HfN$_{32}$OsSr$_{24}$W$_6$ (No. 1) was studied in r2SCANh, where its computed band gap with spin-orbit coupling equals 1.21 eV, its density equals 5.54 g/cm³ and its energy above competing phases equals 52 meV/atom. CdZn7P16 (C2) was studied in DFT-HSE06, where its computed band gap with spin-orbit coupling equals 1.96 eV. ClMg$_{16}$N$_{23}$Sb$_8$ (No. 1) was studied in r2SCANh, where its computed band gap with spin-orbit coupling equals 1.72 eV, its density equals 4.33 g/cm³ and its energy above competing phases equals 61 meV/atom. Mg$_{23}$Mo$_8$O$_{48}$Ru (No. 1) was studied in DFT-HSE06, where its computed band gap with spin-orbit coupling equals 2.30 eV, its density equals 4.37 g/cm³ and its energy above competing phases equals 71 meV/atom. Within B3LYP, Ca$_{15}$O$_{48}$PtSn$_{16}$ (No. 1) is found to have a computed band gap with spin-orbit coupling of 2.80 eV, a density of 5.26 g/cm³ and an energy above competing phases of 26 meV/atom. IrMg$_{31}$O$_{72}$TiV$_{15}$ (No. 143) was studied in DFT-HSE06, where its computed band gap with spin-orbit coupling equals 1.84 eV. GaO$_{12}$Ti$_3$Tl$_9$ (No. 1) was studied in DFT-HSE06, where its computed band gap with spin-orbit coupling equals 2.28 eV. Within DFT-HSE06, AgO$_{12}$Sr$_4$Ta$_3$ (No. 14) is found to have a computed band gap with spin-orbit coupling of 2.28 eV. Y11AgNb3IO28 (P2) was studied in DFT-HSE06, where its computed band gap with spin-orbit coupling equals 2.95 eV, its density equals 5.48 g/cm³ and its energy above competing phases equals 32 meV/atom. Within DFT-HSE06, O$_{39}$Pd$_2$Zn$_{35}$ (No. 143) is found to have a computed band gap with spin-orbit coupling of 2.16 eV, a density of 5.81 g/cm³ and an energy above competing phases of 52 meV/atom. BiIn$_{16}$O$_{64}$V$_{15}$ (No. 1) was studied in DFT-HSE06, where its computed band gap with spin-orbit coupling equals 3.42 eV. GaMg$_8$Se$_{12}$Zn$_3$ (No. 8) was studied in HSEsol, where its computed band gap with spin-orbit coupling equals 1.16 eV and its energy above competing phases equals 75 meV/atom.